With DD-r2SCANH with spin-orbit coupling, we obtain for hexagonal SrIn2P2 in P63/mmc a minimum direct energy gap less the fundamental gap with the dielectric-dependent hybrid DD-r²SCANH of 0.00 eV.

Calculations on hexagonal TiTa2AlC2 in P63/mmc with r²SCAN yield a magnetic moment per atom of 0.00 μ_B/atom.

With r²SCAN, we obtain for tetragonal Ag2ZnSiTe4 in I-4 a κL along the highest-κ direction at 300 K (r2SCAN, BTE) of 1.28 W/m·K and a bulk-normalised phonon thermal conductivity κph/κph,bulk at grain size d = 50 nm and T = 300 K (r2SCAN) of 51.8 %.

Calculations on CuHgInTe3 in C2221 with HSE06+D3 yield a computed energy gap of 0.81 eV.